First-principles data

## Li₂NaSi (lithium sodium silicide) (I4/mmm)
PET-MAD-S 1.6 (machine-learned potential) results
K_0: 31 GPa

## AlGaPSb (Pm), superlattice with a 1 + 1 repeat
PET-OMat-S (machine-learned potential) results
K_0: 57 GPa

## AsPTa₂ (Imm2)
PET-OMat-S (machine-learned potential) results
K_0: 190 GPa

## Cd₂MgZnO₄ (cadmium magnesium zinc oxide) (P4̄m2), superlattice with a 1 + 1 repeat
PBEsol results
K_0: 117 GPa

## AsGePPb (Cm)
PET-OMat-S (machine-learned potential) results
K_0: 46 GPa

## PtNiZn₂ intermetallic (Pmmm)
PBE results
K_0: 159 GPa

## GeNiPdSi (Pmm2)
SevenNet-0 (machine-learned potential) results
K_0: 177 GPa

## BaAgBi intermetallic (P6₃/mmc)
PBE results
K_0: 34 GPa

## CoPdNi₂ intermetallic (P2/m)
EAM (force field) results
K_0: 161 GPa

## TiWAl₄ intermetallic (F4̄3m)
MACE-MPA-0 (machine-learned potential) results
K_0: 201 GPa

## Mn2Al2SiGe (P4/nmm), 2 + 2 superlattice
SevenNet-0 (machine-learned potential) results
K_0: 116 GPa

## MgCdZn₂S₄ (magnesium cadmium zinc sulfide) (P3m1), superlattice with a 1 + 1 repeat
MACE-MPA-0 (machine-learned potential) results
K_0: 60 GPa

## CaCdCl₂H₂O₂ (P3m1), superlattice with a 1 + 1 repeat
SevenNet-0 (machine-learned potential) results
K_0: 26 GPa

## Cu₂ScGaO₄ (copper scandium gallium oxide) (P3̄m1), superlattice with a 1 + 1 repeat
SevenNet-l3i5 (machine-learned potential) results
K_0: 145 GPa

## NaAgCl₂ (sodium silver chloride) (P4/mmm), superlattice with a 1 + 1 repeat
PBEsol results
K_0: 41 GPa

## AlInGaP₃ (aluminum indium gallium phosphide) (Pm), superlattice with a 1 + 1 repeat
MACE-MPA-0 (machine-learned potential) results
K_0: 83 GPa

## MoSeTe (R3m)
PBE+D3(BJ) results
K_0: 54 GPa

## GaIn₃S₂SeTe (P3m1), superlattice with a 1 + 1 repeat
PET-OMat-S+D3(BJ) (machine-learned potential) results
K_0: 29 GPa

## Mg2Cu2SnSb (Pmn21), 2 + 2 superlattice
PET-OMat-S (machine-learned potential) results
K_0: 68 GPa

## S₂SeSn₂Te (P3m1), superlattice with a 1 + 1 repeat
PBE+D3(BJ) results
K_0: 32 GPa

## HfO₈SiSnZr (I4̄m2), superlattice with a 1 + 1 repeat
MACE-MPA-0 (machine-learned potential) results
K_0: 195 GPa

## Ge₄Si₂SnTi (P222₁), superlattice with a 2 + 2 repeat
PET-MAD-S 1.6 (machine-learned potential) results
K_0: 65 GPa

## AlAsNSb (P3m1)
MACE-MPA-0 (machine-learned potential) results
K_0: 70 GPa

## AlInGaSb₃ (aluminum indium gallium antimonide) (P4̄m2), superlattice with a 1 + 1 repeat
MACE-MPA-0 (machine-learned potential) results
K_0: 47 GPa

## CHfNZr (P3m1), superlattice with a 2 + 2 repeat
PET-MAD-S 1.6 (machine-learned potential) results
K_0: 211 GPa

## GeSSeSn (P4/mmm)
PET-OMat-S (machine-learned potential) results
K_0: 59 GPa

## S₂SeTeZn₄ (P4̄m2), superlattice with a 1 + 1 repeat
Stillinger-Weber (force field) results
K_0: 90 GPa

## zinc metasilicate (C2/m)
SevenNet-l3i5 (machine-learned potential) results
K_0: 170 GPa
measured: ZnSiO3 (ilmenite): bulk modulus 216 GPa (K' assumed 4, static compression XRD)

## SSeZr (P3m1)
rev-vdW-DF2 results
K_0: 37 GPa

## CoNiTe₄ (cobalt nickel telluride) (P3̄m1), superlattice with a 1 + 1 repeat
MACE-MPA-0 (machine-learned potential) results
K_0: 48 GPa

## AlGaP₂ (aluminum gallium phosphide) (P4̄m2), superlattice with a 1 + 1 repeat
GFN1-xTB (tight binding) results
K_0: 69 GPa

## AgCoCuNiSn₄ (Pm), superlattice with a 2 + 2 repeat
PET-OMat-S (machine-learned potential) results
K_0: 85 GPa